DFT results

A 2D sheet of ReMo2WS8 (biaxial in-plane strain ε = +2.4%) was studied in RPBE, where its workfunction equals 4.38 eV.
Within DFT-PBEsol, a 2D sheet of ReMoWS6 (+2.4% in-plane uniaxial strain perpendicular to the shortest lattice vector, other dimensions fixed) is found to have a workfunction of 4.31 eV.
A sheet of GeSc2Se2Te2 was studied in DFT (LDA) (remark: doubtful), where its workfunction equals 5.30 eV.
A 2D sheet of VTaSnS6 was studied in hybrid DFT (HSE06) (remark: doubtful: this k-mesh is coarse for a metal), where its workfunction equals 5.61 eV.
A 2D sheet of Ga2SeTe2 (lattice parameters set to Sb2SeTe2 values) was studied in DFT-PBE, where its workfunction equals 5.41 eV.
Within DFT (r2SCAN), a 2D sheet of PtMoSe2Te2 (remark: doubtful: a missing or small moment may come from starting with too little spin, or none) is found to have a workfunction of 4.53 eV.
Within optB88-vdW, a 2D sheet of FeS (uniaxial ΔL/L0 = +0.75% along the in-plane direction orthogonal to a shortest lattice vector) is found to have a workfunction of 4.91 eV.
Within DFT-PBEsol, a 2D sheet of NbS2 is found to have a workfunction of 5.34 eV.
Within DFT-PBE, a 2D sheet of Co2CuI6 is found to have a workfunction of 4.92 eV.
Within DFT (r2SCAN), a 2D sheet of HfSeTe is found to have a workfunction of 4.88 eV.
Within DFT-PBE, a 2D sheet of Ta2PdS3Se3 (+4.8% in-plane uniaxial strain perpendicular to the shortest lattice vector, other dimensions fixed) is found to have a workfunction of 5.34 eV.
Within DFT-PBE, a 2D sheet of TiSTe is found to have a workfunction of 5.07 eV.